First-principles data

SiH3SiH2 adsorbed on Ru/Si-terminated CsCl-type RuSi(110) precovered with 6.2 CO per nm² (0.97 nm² of surface per periodic cell) was studied in rev-vdW-DF2, where its d(Si_ads–Ru_surf), shortest equals 2.43 angstrom, its shortest Si_ads–Si_surf distance equals 2.76 angstrom, its d(H_ads–Ru_surf), shortest equals 1.81 angstrom, its maximum Si-H bond length within the adsorbate equals 1.66 angstrom and its length of the Si–Si bond in the adsorbed state equals 2.36 angstrom.